## CaYCuAs2 (space group P63mc)
DFT (r2SCAN) results
G: 48 GPa
Young's modulus: 119 GPa

## HfMgCl6 (space group P-31c, #163)
r²SCAN+U+rVV10 results
G: 10 GPa
Young's modulus: 26 GPa

## AlNa3As2 (space group Ibam, #72)
r²SCAN+rVV10 results
G: 15 GPa
Young's modulus: 38 GPa

## BaTa2O6 (space group Fm-3m)
DFT (r2SCAN) results
G: 127 GPa
Young's modulus: 319 GPa

## Au5Pt4 (space group I4/mmm, #139)
DFT (r2SCAN) results
G: 36 GPa
Young's modulus: 103 GPa

## ordered TiGe0.125Si0.875 (space group P-1, #2)
DFT (r2SCAN) results
G: 102 GPa
Young's modulus: 250 GPa

## GaCaP (space group Cmcm, #63)
DFT (r2SCAN) results
G: 50 GPa
Young's modulus: 118 GPa

## Cr2CoMgBa2F14 (space group C2/c, #15)
r²SCAN+U results
G: 23 GPa
Young's modulus: 62 GPa

## rh-indium oxide
r²SCAN+U results
G: 68 GPa
Young's modulus: 182 GPa
lab value: In2O3 (phase not stated): Young's modulus 160.03 GPa (film, 298 K, crystallised by plasma bombardment at -800 V bias, on glass, 30 nm indentation depth, nanoindentation)

## Ag5Te3 (space group I4/mcm)
r²SCAN+rVV10 results
G: 16 GPa
Young's modulus: 42 GPa

## TmAgTe2 (space group P-421m)
DFT (r2SCAN) results
G: 24 GPa
Young's modulus: 61 GPa

## ruthenium monophosphide (space group P2_1/c, #14)
DFT (r2SCAN) results
G: 104 GPa
Young's modulus: 269 GPa

## B3 aluminum arsenide
DFT (PBEsol) results
G: 40 GPa
Young's modulus: 101 GPa
lab value: shear modulus 42.4 GPa, Young's modulus 116 GPa

## Ni8Co2Mn (space group C2/m, #12)
DFT (r2SCAN) results
G: 101 GPa
Young's modulus: 260 GPa

## TiTaAl6 (space group P4/mmm)
DFT (r2SCAN) results
G: 109 GPa
Young's modulus: 254 GPa

## InGa3Se4 (space group P63mc)
DFT (r2SCAN) results
G: 14 GPa
Young's modulus: 34 GPa